Task: estimate the MACE-MPA-0 (machine-learned potential) result for rhombohedral LiFeZr2O6 in R3, No. 146.
Answer: Hill-averaged shear modulus G_H 54.86 GPa, VRH-averaged elastic modulus E 144.0 GPa, single-crystal elastic constant C11 228.2 GPa, single-crystal elastic constant C12 106.4 GPa, single-crystal elastic constant C13 71.51 GPa and single-crystal elastic constant C33 205.9 GPa

Q: What does rev-vdW-DF2 give for gamma-InSe in R3m (-2.4% uniaxial strain along [11-20])?
A: The ΔE vs. the undeformed cell is 3.087 meV per atom and the uniaxial stress σ (positive in tension) is -1.344 GPa.

Task: estimate the HSE12 result for trigonal InGa5Sb3As3 in P3m1, No. 156.
Answer: computed minimum direct band gap 0.331 eV

Q: What does DFT (PBEsol) give for Rb2SnBr6 in I4/m (remark: without LO-TO splitting)?
A: The maximum zone-center phonon frequency (no LO-TO splitting) is 209 cm-1.

Q: What does DFT (r2SCAN) give for rhombohedral MgCd2WO6 in R3, No. 146 (+4.5% shear strain between [0001] and [11-20])?
A: The ΔE vs. the undeformed cell is 5.148 meV per atom and the shearing stress (τ) is 3.156 GPa.

Task: estimate the hybrid DFT (HSE06) result for LaLi4In in Cmmm.
Answer: Debye temperature from elastic constants 257.6 K

Task: estimate the DFT (r2SCAN) result for 27R-SiC in R3m (+2% uniaxial strain along [0001], other dimensions held).
Answer: ΔE vs. the undeformed cell 7.187 meV per atom and uniaxial stress σ (positive in tension) 10.96 GPa

Task: estimate the mBJ result for tetragonal Ba2MgF6 in I4/mmm, No. 139 (remark: doubtful).
Answer: orientationally averaged effective hole mass (harmonic average) 3.640 m_e

Q: What does MS0 give for tetragonal LuScV2O8 in I-4m2, No. 119?
A: The cell volume per atom is 12.4 Å^3/atom.

Q: What does DFT (LDA) give for Mo2Ru2CoIrSi6 in Fmm2 (remark: doubtful: it includes the strain energy of another functional's geometry)?
A: The formation energy is -0.35 eV atom⁻¹.

Task: estimate the DFT (LDA) result for tetragonal CdSiN2 in I-42d, No. 122.
Answer: cell volume per atom 11.5 Å^3/atom

Q: What does MACE-MPA-0 (machine-learned potential) give for tetragonal PdNi2Zn in P4/mmm, No. 123?
A: The min. optical phonon freq. at Γ (imag. as negative) is 123.4 cm-1.